DFT results

Task: estimate the GGA-PBEsol result for substitutional C on the O site in β-Ga2O3 (threefold (two tetrahedral Ga neighbors) O site, charge +4, C relaxed off the site, like an interstitial beside a vacancy).
Answer: d(C–O) for the nearest O atom among the neighbours of C and of its original site 1.26 Å, C–O distance for the 2nd nearest O atom among the neighbors of C and of its initial site 1.35 Å, d(C–Ga) for the nearest Ga atom among the neighbours of C and of its original site 2.07 Å, C–Ga distance for the 2nd nearest Ga atom among the neighbors of C and of its initial site 2.62 Å and d(C–Ga) for the 3rd closest Ga neighboring C or its starting site 3.76 Å

Task: estimate the HSE result for substitutional C on the Zr site in baddeleyite (ZrO2) (neutral, C relaxed off the site, like an interstitial beside a vacancy).
Answer: C–O distance (4th nearest O among the neighbors of C and of its original site) 2.57 Å, C–O stretching force constant for the 4th nearest O among the neighbors of C and of its initial site -0.4 eV/Å², d(C–Zr) for the nearest Zr atom among the neighbours of C and of its original site 2.58 Å, longitudinal spring constant between carbon and its nearest zirconium atom among the neighbors of its relaxed and initial positions 8.1 eV/Å², C–O distance (5th nearest O among the neighbors of C and of its original site) 3.10 Å and C–O stretching force constant for the 5th nearest O among the neighbors of C and of its initial site -1.0 eV/Å²